At the LAK on r2SCAN geometries level, an H atom (neighbours Zn at 1.69 Å (which has 3 O), Zn at 1.74 Å (3 O), Zn at 1.75 Å (3 O); nearest O at 2.36 and 2.52 Å) at an O vacancy with one H 3.3 Å away (charge 0; as H on metal; the missing O was bonded to 4 Zn; the metals nearest to the vacant site are In at 1.8 Å, Zn at 2.0 Å, Zn at 2.1 Å, In at 2.5 Å and Zn at 3.4 Å) in amorphous oxide of In and Zn in the atomic ratio 1:5 (remark: a learned potential made the glass; it may ionize in a larger cell; this form is never the stable one in HSE06) shows a Ns↑ − Ns↓ in the atom's PAW sphere of 0.000 electrons.
According to LAK with a full core hole on r2SCAN geometries, an O atom (neighbours Ga at 1.85 Å (which has 4 O), Zn at 1.93 Å (5 O), Zn at 1.93 Å (4 O)) in amorphous In-Ga-Zn oxide (In:Ga:Zn = 1:1:4) (defect-free, quenched sample 5, 1 eV broadening, energy scale calibrated to ZnO's measured peak) (remark: not checked against measurements; a learned potential made the glass) has a σ_peak (O K-edge absorption, 1st of 3 peaks) of 1.09 Mb, an O K-edge XANES peak height (absolute cross section, 2nd of 3 peaks) of 0.50 Mb and an O K-edge NEXAFS cross section at the 3rd of 3 maxima of 0.37 Mb.